Computed values

With r²SCAN, we obtain for K2CdHfS4 [P2/m] an E$_{f}$ of -1.47 eV atom⁻¹.
Calculations on Li$_{6}$O(AsO$_{4}$)I [F-43m, no. 216] with r²SCAN yield an E$_{f}$ of -1.93 eV atom⁻¹.
Calculations on C$_{18}$H$_{14}$N$_{2}$O$_{4}$Zn [C2/c, no. 15] with r2SCAN+rVV10 yield an E$_{f}$ of -0.24 eV atom⁻¹.
Calculations on GdRhTe [F-43m, no. 216] with r²SCAN yield an E$_{f}$ of -1.21 eV atom⁻¹.